First-principles data

- a-SiO2 with a surface OH coverage of 4.1 per nm², reaction [C7H17NO2Si]H* + Ru(EtCp)2 → [C7H17NO2Si]Ru(EtCp)* + EtCpH (Ru(EtCp)2 = bis(ethylcyclopentadienyl)ruthenium) at a full inhibitor layer of (3-aminopropyl)triethoxysilane (bound by APTES + H* → SiC7H18NO2* + C2H6O; 1.4 per nm²), less one molecule per cell,, 1.45 nm² cell, gas at 10 Pa: transition-state theory on ωB97M-V//r2SCAN+rVV10 (remark: not checked against measurements; an unconfirmed saddle; one patch of a glass that a learned potential made; other bonds change too; the product can fall back, so it assumes a further step that takes 1 s; the separated products may be too high; the slab has a lower form; with estimated vibrations) log10 of the net rate per site in s⁻¹, ignoring competing reactions (150 °C) -30.3, log10 of the net rate per site in s⁻¹, ignoring competing reactions (250 °C) -24.9, log10 of the net rate per site in s⁻¹, ignoring competing reactions (350 °C) -21.4